{"formula": "molybdenum chromium carbide MoCrC₂", "sg": "P3̄m1", "case": "(101̄0) surface, t_film = 9.7 Å", "xc": "PBEsol", "remark": "doubtful", "density of states N(E) averaged over approximately E_F ± 0.2 eV [states/eV per atom]": 0.535}
{"formula": "TiGeSi", "sg": "Fdd2", "case": "(010) surface, 4.3 Å film", "xc": "vdW-DF-cx", "density of states N(E) averaged over approximately E_F ± 0.2 eV [states/eV per atom]": 0.745}